Computed values

formula, space group, case, functional, remark, result
Ti2PdS6, P-1, -, SCAN0, -, calculated electronic band gap 2.05 eV
α-N, Pa-3, "-3.6% uniaxial strain along [110], other dimensions held", rev-vdW-DF2, -, average electron effective mass 1.69 m_0
Pb2Ca2Sb2Se, I4/mmm, -, SevenNet-0 (machine-learned potential), doubtful: it relaxed to a cell whose proportions differ from the given one's by over 8%, formation enthalpy -0.54 eV per atom
FeCo3Ni2, Cmmm, -, AM05, -, DOS within ~0.2 eV of E_F 1.108 states/eV per atom; spin polarization near the Fermi level -72.35 %; maximum atom-resolved spin moment 2.618 μB
Cu3In2Bi, Amm2, under 2.5 GPa, GGA-PBEsol, -, DOS within ~0.2 eV of E_F 0.330 states/eV per atom
Cd2HgZnTe4, Pm, -, r²SCAN, -, formation enthalpy -0.45 eV per atom
CaCuAs, I4_1md, -, PET-MAD-S 1.6 (machine-learned potential), -, elastic Debye temperature θ_D 328.0 K
Mn3VRh4, Im-3m, -, PET-OMat-S (machine-learned potential), -, frequency of the lowest Γ-point optical mode (negative values denote imaginary frequencies) 56.41 cm⁻¹
KCs3I4, Cmmm, -, CAM-B3LYP, -, calculated minimum direct band gap 7.558 eV
Ni5Al6, Immm, "+2% biaxial strain in the (001) plane, other dimensions held", EAM (force field), -, strain energy per atom 10.11 meV/atom; average in-plane stress (σ_xx + σ_yy)/2 (tensile > 0) 6.200 GPa
La2NiSn, Pnma, -, GGA-PBEsol, -, unit-cell edge length a 8.311 Å; unit cell dimension b 4.500 Å; c-axis length 11.48 Å; D_calc 7.045 g/cm³; ⟨d_NN⟩ 2.749 Å
H4GeNI3, R3, -, r2SCAN+rVV10, doubtful: it relaxed to a cell whose proportions differ from the given one's by over 8%, harmonic average of the effective mass of holes over crystal directions 0.130 m_0; optical transition energy (median) 3.470 eV
Mo2NiCuAl4, Amm2, -, AM05, -, DOS within ~0.2 eV of E_F 0.616 states/eV per atom
Ag2Al, Cmmm, +0.5% [010] uniaxial strain, SevenNet-l3i5 (machine-learned potential), -, strain energy per atom 0.059 meV/atom; uniaxial stress (tension positive) 0.220 GPa
CaSc2Pt3, P4/mmm, +3% [001] uniaxial strain, r²SCAN, -, mean atomic volume 19.1 Å³/atom
PuIn2, Fd-3m, -, HSE, -, calculated electronic band gap 0.00 eV